{"formula": "Ti3WN2", "sg": "Imma, orthorhombic", "xc": "DFT-HSE06", "remark": "without LO-TO splitting", "highest zone-center phonon [cm⁻¹]": 695}
{"formula": "SrMg2PtZn", "sg": "I4mm, tetragonal", "xc": "DFT-r2SCAN", "calculated band gap [eV]": 0.00}
{"formula": "WCoGe", "sg": "P63mc, hexagonal", "xc": "DFT-PBEsol", "density [g/cm³]": 13.15, "mean distance to the nearest neighbour [Å]": 2.429, "lattice constant a [Å]": 4.070, "lattice constant c [Å]": 5.553, "mean distance from the W site to its 14 nearest neighbours [Å]": 2.747}
{"formula": "Sb2GaN2As", "sg": "P3m1, trigonal", "case": "keeping the In2GaN2As lattice", "xc": "PET-OMat-S (machine-learned potential)", "remark": "without LO-TO splitting", "highest zone-center phonon [cm⁻¹]": 459}
{"formula": "TaNb2Ru3Ni3Cu3", "sg": "P-1", "xc": "N12", "formation energy [eV per atom]": -0.17}
{"formula": "Au2Ga2SSe3", "sg": "C2, monoclinic", "xc": "SevenNet-0 (machine-learned potential)", "bulk modulus [GPa]": 45}
{"formula": "SrTiPt2Ga", "sg": "I-4m2, tetragonal", "case": "-1.5% (001) biaxial strain", "xc": "DFT-HSE06", "volume [Å³ per atom]": 19.9}
{"formula": "Al3PAsSb", "sg": "P3m1, trigonal", "xc": "PET-OMAD-S (machine-learned potential)", "formation energy [eV per atom]": -0.32}